First-principles data

In6P4SbAs (space group Cm), +3% biaxial strain in the (010) plane by hybrid DFT (HSE06) => calculated band gap 0.00 eV
YNiHgGe2 (space group I-4m2), +2.25% biaxial strain in the (001) plane, other dimensions held by r2SCAN+rVV10 => density of states within about 0.2 eV of the Fermi level 0.260 states/eV per atom, energy relative to the unstrained cell 12.36 meV/atom, mean in-plane stress, positive in tension 4.473 GPa
K2Li4AsSb (space group Pmm2) by DFT-PBEsol => formation energy -0.57 eV per atom
HfZrNiS4 (space group Cm), +2% biaxial strain in the (001) plane by hybrid DFT (HSE06) => volume 19.7 Å³ per atom
TiRh3 (space group R-3m) by DFT (r2SCAN) => density of states within about 0.4 eV of the Fermi level 0.842 states/eV per atom
CuZn5 (space group R32) by HISS => lowest optical phonon at the zone centre (negative if imaginary) 97.93 cm⁻¹
CaPd2Al (space group Pmmn) by DFT-PBEsol (remark: without LO-TO splitting) => highest zone-center phonon frequency 334 cm⁻¹
YScV2O8 (space group I-4) by HSE06+BSE => binding energy of the lowest direct exciton 1.077 eV, energy of the lowest bright exciton 3.468 eV, refractive index at 589 nm with excitons 2.333
V2CuGa (space group P4/mmm) by HISS => density of states within about 0.2 eV of the Fermi level 0.571 states/eV per atom, mean Fermi velocity 4.608 10⁵ m/s, shear modulus (Hill average) 63.98 GPa, Young's modulus (Hill average) 171.7 GPa, elastic constant C11 201.6 GPa, elastic constant C12 172.9 GPa
RbInS2 (space group I-4m2), on the lattice of KInS2 by DSH => calculated band gap 3.63 eV
Mg6La4CdAg (space group Fmm2) by DFT (r2SCAN) (remark: without LO-TO splitting) => highest zone-center phonon frequency 249 cm⁻¹
HfTe2 (space group P63mc), -2% biaxial strain in the (0001) plane by rev-vdW-DF2 => density of states within about 0.2 eV of the Fermi level 0.326 states/eV per atom, energy relative to the unstrained cell 5.444 meV/atom, mean in-plane stress, positive in tension -1.472 GPa
TiMoIr3Co3 (space group P-4m2) by SevenNet-0 (machine-learned potential) => lowest optical phonon at the zone centre (negative if imaginary) 72.70 cm⁻¹
Cu3Au-type Pt3Pb by RPA@r2SCAN => formation energy -0.16 eV per atom
PtZnF4 (space group I-4) by DFT-PBEsol => density 6.852 g/cm³, mean distance to the nearest neighbour 1.926 Å, lattice constant a 6.961 Å, lattice constant c 3.366 Å, mean distance from the Pt site to its 4 nearest neighbours 1.985 Å
CoNi3Si8 (space group Cmmm) by r2SCAN+SOC => density of states within about 0.4 eV of the Fermi level 0.164 states/eV per atom
KRb3AuICl2 (space group Pm) by DFT (r2SCAN) => volume 39.7 Å³ per atom
ordered Cd0.5Zn0.5S (space group R3m) by DFT (r2SCAN) => volume 22.4 Å³ per atom
Mg2Cd3SeTe4 (space group R3m) by PET-MAD-S 1.6 (machine-learned potential) => elastic constant C44 11.11 GPa, Poisson's ratio (Hill average) 0.348, longitudinal speed of sound in a polycrystal 3.380 km/s, transverse speed of sound in a polycrystal 1.630 km/s, elastic Debye temperature 169.7 K
BaSrGa4O8 (space group P-31m) by DFT (r2SCAN) => density 5.145 g/cm³, mean distance to the nearest neighbour 1.967 Å, lattice constant a 5.382 Å, lattice constant c 8.128 Å, mean distance from Ga to its 4 nearest neighbours 1.839 Å
TiS2 (space group P42/mnm) by DFT (r2SCAN) => density of states within about 0.2 eV of the Fermi level 0.076 states/eV per atom
CsAgPdO2 (space group C2/m) by DFT (LDA) (remark: doubtful: it includes the strain energy of another functional's geometry) => formation energy -0.61 eV per atom
CsGaH4 (space group F-43m) by hybrid DFT (HSE06) => calculated band gap 5.84 eV
TiMnIrSn (space group F-43m) by mBEEF => mean electron effective mass 2.85 electron masses